First-principles data

## monoclinic Cu<sub>7</sub>Na<sub>6</sub>O<sub>14</sub>(10-1) surface [C2/m, no. 12]
r2SCAN results
E<sub>vac</sub> − E<sub>F</sub>: 5.66 eV

## tetragonal ZnW<sub>3</sub>Zr(001) surface [P4/nmm, no. 129]
r2SCAN results
E<sub>vac</sub> − E<sub>F</sub>: 3.94 eV

## PtZn3 [I4/mmm], (101) surface
r2SCAN results
E<sub>vac</sub> − E<sub>F</sub>: 4.21 eV

## SmCoGe2 [Cmcm], (131) surface, no spin
r2SCAN results
E<sub>vac</sub> − E<sub>F</sub>: 3.97 eV

## A15 Mo3Ge [Pm-3n], (211) surface
r2SCAN results
E<sub>vac</sub> − E<sub>F</sub>: 4.24 eV

## orthorhombic Ta<sub>7</sub>N<sub>9</sub>(011) surface [Immm, no. 71]
r2SCAN results
E<sub>vac</sub> − E<sub>F</sub>: 3.99 eV

## Hf5Si3N [P63/mcm], (10-11) surface
PBEsol results
E<sub>vac</sub> − E<sub>F</sub>: 3.51 eV

## trigonal V<sub>4</sub>TiMgO<sub>9</sub>(0001) surface [P-3, no. 147]
r2SCAN results
E<sub>vac</sub> − E<sub>F</sub>: 3.64 eV

## monoclinic Os<sub>10</sub>Ta<sub>3</sub>Zr<sub>2</sub>Sc<sub>5</sub>(10-2) surface [C2/m, no. 12]
r2SCAN results
E<sub>vac</sub> − E<sub>F</sub>: 4.40 eV

## monoclinic MoHf<sub>5</sub>N<sub>6</sub>(10-1) surface [C2/m, no. 12]
r2SCAN results
E<sub>vac</sub> − E<sub>F</sub>: 2.22 eV

## YCoSi2 [Cmcm], (001) surface, no spin
r2SCAN results
E<sub>vac</sub> − E<sub>F</sub>: 4.11 eV

## tetragonal Pd<sub>2</sub>SrAs<sub>2</sub>(112) surface [I4/mmm, no. 139]
r2SCAN results
E<sub>vac</sub> − E<sub>F</sub>: 3.95 eV